Q: What does binary-encounter-Bethe (BEB) theory on Hartree-Fock orbitals with an ωB97M-V threshold give for gaseous MoCpMe2 (name: (cyclopentadienyl)dimethylmolybdenum) (remark: not checked against measurements; Hartree-Fock's electronic state may differ from DFT's; a ground state's spin is unsure)?
A: The maximum total electron ionization cross section σ_max is 22.0 Å² and the electron kinetic energy at the ionisation cross-section peak (E_peak) is 72 eV.